Simulation summary

InTlPd3S2 (R-3m, no. 166) by r2SCAN => crystal density 8.48 g/cm3, E_hull (compound itself excluded from the hull) 46 meV/atom, E_coh 3.73 eV atom⁻¹, density of states at the Fermi level 0.30 per eV per atom
NiBaRbH6 (F-43m, no. 216) by r2SCAN => crystal density 3.77 g/cm3, E_hull (compound itself excluded from the hull) 27 meV/atom, E_coh 2.75 eV atom⁻¹, density of states at the Fermi level 0.20 per eV per atom
NaDyTi2O6 (P21/m) by r2SCAN => crystal density 5.72 g/cm3, E_hull (compound itself excluded from the hull) 9 meV/atom
GaCl (gallium monochloride) (Cmcm, no. 63) by rev-vdW-DF2 => crystal density 3.52 g/cm3